Computed values

Formula; Space group; Method; Result
Ag2BaO2; I41/amd; GGA-PBE; net spin moment 0.00 μB/atom
Li2Cu3Al; R-3m; r²SCAN; net spin moment 0.00 μB/atom
Li6AlP3; I-4m2; LAK; net spin moment 0.00 μB/atom
Ca2ScTaO6; P21/c; r²SCAN; incompressibility 169 GPa
Ba3Si2B6O16; P-1; HSE06 with spin-orbit coupling; "Eg,dir − Eg (HSE06+SOC) 0.10 eV; decrease in the HSE06 bandgap on including SOC 0.00 eV"
2H delafossite CuAlO2; -; r²SCANh; calculated VBM–CBM gap 3.18 eV
CoMnSe2; I-42d; r²SCAN+rVV10; calculated VBM–CBM gap 0.88 eV
CsRbPt; Pnma; r²SCAN; average volume per atom 37.9 A^3/atom